Simulation summary

formula & symmetry & functional & heat of formation [eV/atom] \\
\hline
Pt2ScSn & P6_3/mmc, hexagonal & DFT-r2SCAN & -1.01 \\
CLa2Sb2Y2 & I4/mmm, tetragonal & r²SCAN+rVV10 & -1.09 \\
BaPb2SnBr8 & P2/m & r²SCAN+rVV10 & -1.30 \\
Ba2HfMgSe5 & Cmc2_1, orthorhombic & r²SCAN+rVV10 & -1.90 \\
F6ScZr & Fm-3m, cubic & DFT-r2SCAN & -3.92 \\
BiSc4Se3 & Pmmm & DFT-r2SCAN & -1.52 \\
Br6CsCu2Li2 & C2/m, monoclinic & r²SCAN+U+rVV10 & -1.21 \\
BaCl8Rb6 & Fm-3m, cubic & r²SCAN+rVV10 & -2.39 \\
F7H5K2 & P2_1/c, monoclinic & DFT-r2SCAN & -2.14 \\
As2Cu13S16SnV & Cc, monoclinic & DFT-r2SCAN & -0.42 \\
Ba2Ge2Sn & Cmmm, orthorhombic & DFT-r2SCAN & -0.65 \\
Ca2O6SbSn & P2_1/m, monoclinic & DFT-r2SCAN & -2.31 \\
Ag2OF & Imma & DFT-r2SCAN & -0.58 \\
Tm2Au2Sn & P42/mnm & DFT-r2SCAN & -0.94 \\
CrCmOTe2 & C2/m, monoclinic & DFT-r2SCAN & -1.68 \\
YCoAs2 & P4/nmm & DFT-r2SCAN & -0.88 \\
CuHgO4Pd & Imma, orthorhombic & r²SCAN+U & -0.62 \\
PtSr2 & Pnnm, orthorhombic & DFT-r2SCAN & -0.70 \\
CoF9Ga2 & C2/m, monoclinic & r²SCAN+U & -2.62 \\
Ag2In2Sr & C2/m, monoclinic & DFT-r2SCAN & -0.33 \\
half-Heusler BiLuPd & - & DFT-r2SCAN & -0.96 \\
BaZn(TeO3)Cl2 & Pnma & DFT-r2SCAN & -1.94 \\
In2MgSrZn & I4mm, tetragonal & DFT-r2SCAN & -0.32 \\
LiTlMn2Cl6 & C2/c & r²SCAN+U+rVV10 & -1.54 \\